DFT results

FeLaGe3 (100) [I4mm, no. 107], 6.5 Å film by PBEsol → density of states within about 0.2 eV of the Fermi level 0.800 states/eV per atom, spin polarisation near the Fermi level -51.08 %, largest spin moment on one atom 1.953 μB
SnAu2S2Te [Cmc21, no. 36] by PBEsol → mean electron mass 0.32 electron masses
SnGe2 [Pmm2], neutral F interstitial, 24-atom cell by BLYP → density of states within about 0.4 eV of the Fermi level 0.139 states/eV per atom
AlCo2Si2 [P-3m1, no. 164], As-for-Co substitution, 5.56% As by PBEsol → density of states within about 0.4 eV of the Fermi level 0.266 states/eV per atom
Ga2Ba3Ge2 (010) [Immm, no. 71], 5.0 Å film by PET-OMat-S (machine-learned potential) → surface energy 0.44 J/m²
TlRbI2 (11-20) [R3m, no. 160], 9.8 Å film by PBEsol → ionization potential 5.05 eV
Mo4NbTaP6 [P-6m2, no. 187], neutral Mo antisite on the Ta site, 48-atom cell, from the pure elements by r²SCAN+SOC (remark: doubtful: it includes the strain energy of another functional's geometry) → defect formation energy 0.48 eV
Te2Se [R3m, no. 160], two-dimensional crystal, 2 layers by rVV10 → mean electron mass 0.08 electron masses